Simulation summary

- TiTe4 [P4/mcc]: r2SCAN meta-GGA ρ_calc 6.14 g/cc, energy above the lowest-energy combination of other phases 33 meV atom⁻¹, cohesive energy per atom 3.22 eV atom⁻¹, DOS(EF) 0.28 per eV per atom
- WHfMgN4 [P4_122]: r2SCAN meta-GGA ρ_calc 8.77 g/cc, energy above the lowest-energy combination of other phases 101 meV atom⁻¹, cohesive energy per atom 6.17 eV atom⁻¹
- Zn2Cu2Ge3I12 [P-1]: r²SCAN+rVV10 ρ_calc 5.15 g/cc, energy above the lowest-energy combination of other phases 17 meV atom⁻¹, cohesive energy per atom 2.55 eV atom⁻¹
- Th3Pd3Sb4 [I-43d]: r2SCAN meta-GGA ρ_calc 10.24 g/cc, energy above the lowest-energy combination of other phases -178 meV atom⁻¹, cohesive energy per atom 5.17 eV atom⁻¹
- VTiO4 [P2_1/m]: r²SCAN+rVV10 ρ_calc 4.06 g/cc, energy above the lowest-energy combination of other phases 34 meV atom⁻¹, cohesive energy per atom 6.54 eV atom⁻¹
- Th2YCN2 [P-3m1]: r2SCAN meta-GGA ρ_calc 9.53 g/cc, energy above the lowest-energy combination of other phases 43 meV atom⁻¹, cohesive energy per atom 6.88 eV atom⁻¹, DOS(EF) 0.24 per eV per atom
- Cs2SrO2 [R-3m]: r2SCAN meta-GGA ρ_calc 4.91 g/cc, energy above the lowest-energy combination of other phases 51 meV atom⁻¹, cohesive energy per atom 3.58 eV atom⁻¹
- RuNbSi2 [Pnma]: r2SCAN meta-GGA ρ_calc 7.27 g/cc, energy above the lowest-energy combination of other phases 17 meV atom⁻¹, cohesive energy per atom 6.17 eV atom⁻¹, DOS(EF) 0.30 per eV per atom
- Th2MnN3 [Immm]: r²SCAN+rVV10 ρ_calc 10.85 g/cc, cohesive energy per atom 6.73 eV atom⁻¹, DOS(EF) 0.243 per eV per atom [measured: density = 10.796 g/cm³ (from lattice constants)]
- B9C2N9 [R3m]: r2SCAN meta-GGA ρ_calc 3.50 g/cc, energy above the lowest-energy combination of other phases 121 meV atom⁻¹, cohesive energy per atom 6.80 eV atom⁻¹
- NaSr6O8 [P2_1/m]: r2SCAN meta-GGA ρ_calc 4.58 g/cc, energy above the lowest-energy combination of other phases 31 meV atom⁻¹, cohesive energy per atom 4.84 eV atom⁻¹
- LaC6 [P6_3/mmc]: r²SCAN+rVV10 ρ_calc 4.53 g/cc, energy above the lowest-energy combination of other phases 9 meV atom⁻¹, cohesive energy per atom 7.37 eV atom⁻¹, DOS(EF) 0.23 per eV per atom
- SrBa2Cs2O4 [P-3m1]: r²SCAN+rVV10 ρ_calc 5.49 g/cc, energy above the lowest-energy combination of other phases 26 meV atom⁻¹, cohesive energy per atom 4.46 eV atom⁻¹
- Ca2HfTiO6 [P21/c]: r²SCAN+U ρ_calc 5.60 g/cc, energy above the lowest-energy combination of other phases 10 meV atom⁻¹
- Cu11MnSiO16P3 [P1]: r²SCANh ρ_calc 5.12 g/cc, energy above the lowest-energy combination of other phases 115 meV atom⁻¹
- Ca3Mg2WSi2O12 [I41/acd]: r2SCAN meta-GGA ρ_calc 4.30 g/cc, energy above the lowest-energy combination of other phases 59 meV atom⁻¹, cohesive energy per atom 6.11 eV atom⁻¹